Formula	Symmetry	Functional	Result
C26H22Br2N2O4	P-1, No. 2	r²SCAN+rVV10	electron density-of-states effective mass 6.1 m_e; conduction band effective density of states Nc at 300 K 3.8e+20 cm^-3; E_CB2 − E_CB1 0.00 eV; effective mass of a hole (m*h) 3.8 m_e; hole DOS effective mass 6.3 m_e; 300 K effective density of valence-band states NV 3.9e+20 cm^-3
C10H12ClNO2	P-1, No. 2	r²SCAN+rVV10	electron density-of-states effective mass 5.4 m_e; conduction band effective density of states Nc at 300 K 3.1e+20 cm^-3; E_CB2 − E_CB1 0.05 eV; effective mass of a hole (m*h) 5.7 m_e; hole DOS effective mass 5.8 m_e; 300 K effective density of valence-band states NV 3.5e+20 cm^-3
NaPr(SeO4)2	P-1	r2SCAN	electron density-of-states effective mass 0.59 m_e; conduction band effective density of states Nc at 300 K 1.1e+19 cm^-3; E_CB2 − E_CB1 0.99 eV; effective mass of a hole (m*h) 5.8 m_e; hole DOS effective mass 6.3 m_e; 300 K effective density of valence-band states NV 4e+20 cm^-3
ClF6B	P21/c, No. 14	r²SCAN+rVV10	electron density-of-states effective mass 19 m_e; conduction band effective density of states Nc at 300 K 2e+21 cm^-3; E_CB2 − E_CB1 0.00 eV; effective mass of a hole (m*h) 39 m_e; hole DOS effective mass 25 m_e; 300 K effective density of valence-band states NV 3.1e+21 cm^-3
AmBaO3	C2/c, No. 15	r2SCAN	electron density-of-states effective mass 3.5 m_e; conduction band effective density of states Nc at 300 K 1.7e+20 cm^-3; energy separation to the next conduction band of the same spin 0.15 eV; effective mass of a hole (m*h) 3.9 m_e; hole DOS effective mass 13 m_e; 300 K effective density of valence-band states NV 1.2e+21 cm^-3
K4Tl3MnO8	C2/m	r2SCAN	electron density-of-states effective mass 0.39 m_e; conduction band effective density of states Nc at 300 K 6.1e+18 cm^-3; energy separation to the next conduction band of the same spin 0.73 eV; effective mass of a hole (m*h) 4.7 m_e; hole DOS effective mass 4.8 m_e; 300 K effective density of valence-band states NV 2.7e+20 cm^-3
IrIn2BiO8	Cmmm, No. 65	r2SCAN	electron density-of-states effective mass 6.4 m_e; conduction band effective density of states Nc at 300 K 4e+20 cm^-3; energy separation to the next conduction band of the same spin 0.45 eV; effective mass of a hole (m*h) 6.5 m_e; hole DOS effective mass 7.9 m_e; 300 K effective density of valence-band states NV 5.5e+20 cm^-3
C16H14Cl3N3O	P-1, No. 2	r²SCAN+rVV10	electron density-of-states effective mass 8.4 m_e; conduction band effective density of states Nc at 300 K 6.1e+20 cm^-3; E_CB2 − E_CB1 0.00 eV; effective mass of a hole (m*h) 4.4 m_e; hole DOS effective mass 6.5 m_e; 300 K effective density of valence-band states NV 4.2e+20 cm^-3